Within r2SCAN+U+rVV10, ZrVBr6 (P-31m) is found to have a DOS effective mass m$_{d}$* of the conduction band of 4.4 mₑ, an effective density of states for electrons at room temperature of 2.3e+20 cm^-3, a separation between the lowest conduction band and the next one of the same spin of 0.33 eV, an effective mass (holes) of 27 mₑ, a hole DOS effective mass of 18 mₑ and a 300 K effective density of valence-band states N$_{V}$ of 2e+21 cm^-3.
InGa2NpCl6 (R3) was studied in r2SCAN+rVV10, where its DOS effective mass m$_{d}$* of the conduction band equals 15 mₑ, its effective density of states for electrons at room temperature equals 1.5e+21 cm^-3, its separation between the lowest conduction band and the next one of the same spin equals 0.07 eV, its spin splitting between the conduction band edges equals 0.42 eV, its effective mass (holes) equals 25 mₑ and its hole DOS effective mass equals 9.7 mₑ.
Rb2MnCl2F2 (I4/mmm) was studied in r2SCAN+U, where its DOS effective mass m$_{d}$* of the conduction band equals 0.47 mₑ, its effective density of states for electrons at room temperature equals 8.2e+18 cm^-3, its separation between the lowest conduction band and the next one of the same spin equals 0.35 eV, its effective mass (holes) equals 9.5 mₑ, its hole DOS effective mass equals 7.3 mₑ and its 300 K effective density of valence-band states N$_{V}$ equals 4.9e+20 cm^-3.
Within r2SCAN+rVV10, orthorhombic BaAs (barium arsenide) (Immm, #71) is found to have a DOS effective mass m$_{d}$* of the conduction band of 0.75 mₑ, an effective density of states for electrons at room temperature of 1.6e+19 cm^-3, an energy separation between the two lowest conduction bands of 0.71 eV, an effective mass (holes) of 0.54 mₑ, a hole DOS effective mass of 0.53 mₑ and a 300 K effective density of valence-band states N$_{V}$ of 9.6e+18 cm^-3.
RbIn2AcBr6 (R3) was studied in r2SCAN+rVV10, where its DOS effective mass m$_{d}$* of the conduction band equals 3.5 mₑ, its effective density of states for electrons at room temperature equals 1.7e+20 cm^-3, its energy separation between the two lowest conduction bands equals 0.15 eV, its effective mass (holes) equals 3.4 mₑ, its hole DOS effective mass equals 5.2 mₑ and its 300 K effective density of valence-band states N$_{V}$ equals 3e+20 cm^-3.
Within r2SCAN+rVV10, monoclinic Na$_{3}$LiPa$_{2}$Te$_{6}$ (sodium lithium protactinium telluride) (C2/m, #12) is found to have a DOS effective mass m$_{d}$* of the conduction band of 13 mₑ, an effective density of states for electrons at room temperature of 1.2e+21 cm^-3, a separation between the lowest conduction band and the next one of the same spin of 0.00 eV, a hole DOS effective mass of 30 mₑ, a 300 K effective density of valence-band states N$_{V}$ of 4.2e+21 cm^-3 and an energy separation to the next valence band of the same spin of 1.05 eV.
rhombohedral CoAuS$_{2}$ (cobalt gold sulfide) (R$\bar{3}$m, #166) was studied in r2SCAN meta-GGA, where its DOS effective mass m$_{d}$* of the conduction band equals 1.9 mₑ, its effective density of states for electrons at room temperature equals 6.5e+19 cm^-3, its energy separation between the two lowest conduction bands equals 1.64 eV, its effective mass (holes) equals 0.98 mₑ, its hole DOS effective mass equals 2.5 mₑ and its 300 K effective density of valence-band states N$_{V}$ equals 1e+20 cm^-3.
orthorhombic PbCuTe$_{2}$O$_{7}$ (Pbcm, #57) was studied in r2SCAN meta-GGA, where its DOS effective mass m$_{d}$* of the conduction band equals 2.1 mₑ, its effective density of states for electrons at room temperature equals 7.9e+19 cm^-3, its separation between the lowest conduction band and the next one of the same spin equals 0.00 eV, its effective mass (holes) equals 4.4 mₑ, its hole DOS effective mass equals 7.0 mₑ and its 300 K effective density of valence-band states N$_{V}$ equals 4.6e+20 cm^-3.
Within r2SCAN meta-GGA, Ag2GeO4 (Fddd) is found to have a DOS effective mass m$_{d}$* of the conduction band of 4.0 mₑ, an effective density of states for electrons at room temperature of 2e+20 cm^-3, a separation between the lowest conduction band and the next one of the same spin of 0.50 eV, an effective mass (holes) of 2.0 mₑ, a hole DOS effective mass of 9.6 mₑ and a 300 K effective density of valence-band states N$_{V}$ of 7.5e+20 cm^-3.
Ba4LaTiNb3O15 (P3m1) was studied in r2SCAN meta-GGA, where its DOS effective mass m$_{d}$* of the conduction band equals 5.8 mₑ, its effective density of states for electrons at room temperature equals 3.5e+20 cm^-3, its energy separation between the two lowest conduction bands equals 0.00 eV, its effective mass (holes) equals 4.5 mₑ, its hole DOS effective mass equals 8.4 mₑ and its 300 K effective density of valence-band states N$_{V}$ equals 6.1e+20 cm^-3.
orthorhombic V(SO$_{4}$)F$_{3}$ (Pbcn, #60) was studied in r2SCAN+rVV10, where its DOS effective mass m$_{d}$* of the conduction band equals 8.5 mₑ, its effective density of states for electrons at room temperature equals 6.3e+20 cm^-3, its energy separation between the two lowest conduction bands equals 0.00 eV, its effective mass (holes) equals 6.9 mₑ, its hole DOS effective mass equals 7.4 mₑ and its 300 K effective density of valence-band states N$_{V}$ equals 5e+20 cm^-3.
langbeinite-type Cs$_{2}$Ca$_{2}$Be$_{3}$F$_{12}$ was studied in r2SCAN meta-GGA, where its DOS effective mass m$_{d}$* of the conduction band equals 0.55 mₑ, its effective density of states for electrons at room temperature equals 1e+19 cm^-3, its energy separation between the two lowest conduction bands equals 1.06 eV, its hole DOS effective mass equals 31 mₑ, its 300 K effective density of valence-band states N$_{V}$ equals 4.3e+21 cm^-3 and its valence-band separation E$_{v1}$ − E$_{v2}$ equals 0.00 eV.
Na3RuO5 (P3121) was studied in r2SCAN meta-GGA, where its DOS effective mass m$_{d}$* of the conduction band equals 21 mₑ, its effective density of states for electrons at room temperature equals 2.5e+21 cm^-3, its separation between the lowest conduction band and the next one of the same spin equals 0.00 eV, its effective mass (holes) equals 28 mₑ, its hole DOS effective mass equals 15 mₑ and its 300 K effective density of valence-band states N$_{V}$ equals 1.5e+21 cm^-3.
Within r2SCAN+U, monoclinic MgCrAs$_{2}$O$_{7}$ (P2$_{1}$/c, #14) is found to have a DOS effective mass m$_{d}$* of the conduction band of 0.46 mₑ, an effective density of states for electrons at room temperature of 7.8e+18 cm^-3, a separation between the lowest conduction band and the next one of the same spin of 0.83 eV, an effective mass (holes) of 38 mₑ, a hole DOS effective mass of 18 mₑ and a 300 K effective density of valence-band states N$_{V}$ of 1.8e+21 cm^-3.
Within r2SCAN+rVV10, monoclinic Cs$_{2}$ZnBr$_{4}$ (caesium tetrabromozincate) (P2$_{1}$/m, #11) is found to have a DOS effective mass m$_{d}$* of the conduction band of 0.39 mₑ, an effective density of states for electrons at room temperature of 6.1e+18 cm^-3, an energy separation between the two lowest conduction bands of 0.90 eV, an effective mass (holes) of 1.2 mₑ, a hole DOS effective mass of 3.2 mₑ and a 300 K effective density of valence-band states N$_{V}$ of 1.4e+20 cm^-3.
hexagonal BaCaAsH (P6$_{3}$mc, #186) was studied in r2SCAN+rVV10, where its DOS effective mass m$_{d}$* of the conduction band equals 2.5 mₑ, its effective density of states for electrons at room temperature equals 9.9e+19 cm^-3, its energy separation between the two lowest conduction bands equals 0.47 eV, its effective mass (holes) equals 2.1 mₑ, its hole DOS effective mass equals 6.6 mₑ and its 300 K effective density of valence-band states N$_{V}$ equals 4.3e+20 cm^-3.
Within r2SCAN meta-GGA, rhombohedral K$_{4}$Y$_{3}$ScO$_{8}$ (potassium yttrium scandium oxide) (R$\bar{3}$m, #166) is found to have a DOS effective mass m$_{d}$* of the conduction band of 1.0 mₑ, an effective density of states for electrons at room temperature of 2.6e+19 cm^-3, an energy separation between the two lowest conduction bands of 0.03 eV, an effective mass (holes) of 2.2 mₑ, a hole DOS effective mass of 4.5 mₑ and a 300 K effective density of valence-band states N$_{V}$ of 2.4e+20 cm^-3.
CdSe2O5 (C2/c) was studied in r2SCAN meta-GGA, where its DOS effective mass m$_{d}$* of the conduction band equals 1.9 mₑ, its effective density of states for electrons at room temperature equals 6.7e+19 cm^-3, its energy separation between the two lowest conduction bands equals 0.40 eV, its effective mass (holes) equals 2.6 mₑ, its hole DOS effective mass equals 5.3 mₑ and its 300 K effective density of valence-band states N$_{V}$ equals 3e+20 cm^-3.
monoclinic Ag$_{2}$Cr$_{2}$AsS$_{6}$ (C2/m, #12) was studied in r2SCAN meta-GGA, where its DOS effective mass m$_{d}$* of the conduction band equals 4.8 mₑ, its effective density of states for electrons at room temperature equals 2.7e+20 cm^-3, its separation between the lowest conduction band and the next one of the same spin equals 0.47 eV, its effective mass (holes) equals 1.4 mₑ, its hole DOS effective mass equals 5.4 mₑ and its 300 K effective density of valence-band states N$_{V}$ equals 3.1e+20 cm^-3.
Within r2SCAN+rVV10, tetragonal K$_{2}$NbCl$_{6}$ (potassium hexachloroniobate(IV)) (P4/mnc, #128) is found to have a DOS effective mass m$_{d}$* of the conduction band of 2.2 mₑ, an effective density of states for electrons at room temperature of 8e+19 cm^-3, a separation between the lowest conduction band and the next one of the same spin of 0.00 eV, a spin splitting between the conduction band edges of 0.44 eV, an effective mass (holes) of 2.7 mₑ and a hole DOS effective mass of 1.8 mₑ.
Within r2SCAN+U, InCr(BO3)2 (R-3) is found to have a DOS effective mass m$_{d}$* of the conduction band of 9.9 mₑ, an effective density of states for electrons at room temperature of 7.8e+20 cm^-3, a separation between the lowest conduction band and the next one of the same spin of 0.09 eV, a spin splitting between the conduction band edges of 0.48 eV, an effective mass (holes) of 3.5 mₑ and a hole DOS effective mass of 7.3 mₑ.
Within r2SCAN+U, tetragonal CaCoFeF$_{6}$ (calcium cobalt iron fluoride) (P4$_{2}$nm, #102) is found to have a DOS effective mass m$_{d}$* of the conduction band of 39 mₑ, an effective density of states for electrons at room temperature of 6e+21 cm^-3, a separation between the lowest conduction band and the next one of the same spin of 0.00 eV, a spin splitting between the conduction band edges of 0.66 eV, a hole DOS effective mass of 17 mₑ and a 300 K effective density of valence-band states N$_{V}$ of 1.8e+21 cm^-3.
Within r2SCAN+U+rVV10, hexagonal Tl$_{3}$Cr$_{2}$Cl$_{9}$ (thallium chromium chloride) (P6$_{3}$/mmc, #194) is found to have a DOS effective mass m$_{d}$* of the conduction band of 6.3 mₑ, an effective density of states for electrons at room temperature of 3.9e+20 cm^-3, a separation between the lowest conduction band and the next one of the same spin of 0.00 eV, an effective mass (holes) of 6.7 mₑ, a hole DOS effective mass of 7.8 mₑ and a 300 K effective density of valence-band states N$_{V}$ of 5.5e+20 cm^-3.
Within r2SCAN+rVV10, Cs3Sm2HoTe6 (C2/m) is found to have a DOS effective mass m$_{d}$* of the conduction band of 1.2 mₑ, an effective density of states for electrons at room temperature of 3.3e+19 cm^-3, an energy separation between the two lowest conduction bands of 0.28 eV, an effective mass (holes) of 0.53 mₑ, a hole DOS effective mass of 1.1 mₑ and a 300 K effective density of valence-band states N$_{V}$ of 2.8e+19 cm^-3.
Within r2SCAN+rVV10, K3MgCl5 (I4/mcm) is found to have a DOS effective mass m$_{d}$* of the conduction band of 0.43 mₑ, an effective density of states for electrons at room temperature of 7.1e+18 cm^-3, an energy separation between the two lowest conduction bands of 1.75 eV, an effective mass (holes) of 4.3 mₑ, a hole DOS effective mass of 3.4 mₑ and a 300 K effective density of valence-band states N$_{V}$ of 1.6e+20 cm^-3.
Within r2SCAN+rVV10, Cs2OsOCl5 (I4mm) is found to have a DOS effective mass m$_{d}$* of the conduction band of 12 mₑ, an effective density of states for electrons at room temperature of 1.1e+21 cm^-3, a separation between the lowest conduction band and the next one of the same spin of 1.11 eV, an effective mass (holes) of 9.0 mₑ, a hole DOS effective mass of 7.9 mₑ and a 300 K effective density of valence-band states N$_{V}$ of 5.6e+20 cm^-3.
Within r2SCAN+rVV10, K6ICl5 (C2/m) is found to have a DOS effective mass m$_{d}$* of the conduction band of 0.43 mₑ, an effective density of states for electrons at room temperature of 7e+18 cm^-3, an energy separation between the two lowest conduction bands of 1.84 eV, an effective mass (holes) of 10 mₑ, a hole DOS effective mass of 7.7 mₑ and a 300 K effective density of valence-band states N$_{V}$ of 5.3e+20 cm^-3.
C6H4Cl2N2Ni (Pnma) was studied in r2SCAN+rVV10, where its DOS effective mass m$_{d}$* of the conduction band equals 6.9 mₑ, its effective density of states for electrons at room temperature equals 4.5e+20 cm^-3, its separation between the lowest conduction band and the next one of the same spin equals 0.00 eV, its effective mass (holes) equals 2.1 mₑ, its hole DOS effective mass equals 3.8 mₑ and its 300 K effective density of valence-band states N$_{V}$ equals 1.9e+20 cm^-3.
Within r2SCAN+rVV10, monoclinic RbAuI$_{3}$ (rubidium gold iodide) (C2/m, #12) is found to have a DOS effective mass m$_{d}$* of the conduction band of 1.1 mₑ, an effective density of states for electrons at room temperature of 2.9e+19 cm^-3, an energy separation between the two lowest conduction bands of 2.41 eV, an effective mass (holes) of 0.42 mₑ, a hole DOS effective mass of 1.0 mₑ and a 300 K effective density of valence-band states N$_{V}$ of 2.7e+19 cm^-3.
orthorhombic Cs$_{2}$MnTiTe$_{4}$ (cesium manganese titanium telluride) (Fddd, #70) was studied in r2SCAN+rVV10, where its DOS effective mass m$_{d}$* of the conduction band equals 1.6 mₑ, its effective density of states for electrons at room temperature equals 4.9e+19 cm^-3, its separation between the lowest conduction band and the next one of the same spin equals 0.00 eV, its spin splitting between the conduction band edges equals 0.39 eV, its effective mass (holes) equals 0.89 mₑ and its hole DOS effective mass equals 1.0 mₑ.
monoclinic LiSH·H$_{2}$O (C2/m, #12) was studied in r2SCAN+rVV10, where its DOS effective mass m$_{d}$* of the conduction band equals 0.51 mₑ, its effective density of states for electrons at room temperature equals 9e+18 cm^-3, its energy separation between the two lowest conduction bands equals 0.58 eV, its effective mass (holes) equals 4.8 mₑ, its hole DOS effective mass equals 5.5 mₑ and its 300 K effective density of valence-band states N$_{V}$ equals 3.2e+20 cm^-3.
Within r2SCAN meta-GGA, monoclinic Rb$_{3}$KTl$_{2}$F$_{6}$ (rubidium potassium thallium fluoride) (C2/m, #12) is found to have a DOS effective mass m$_{d}$* of the conduction band of 0.62 mₑ, an effective density of states for electrons at room temperature of 1.2e+19 cm^-3, an energy separation between the two lowest conduction bands of 0.78 eV, an effective mass (holes) of 4.0 mₑ, a hole DOS effective mass of 5.9 mₑ and a 300 K effective density of valence-band states N$_{V}$ of 3.6e+20 cm^-3.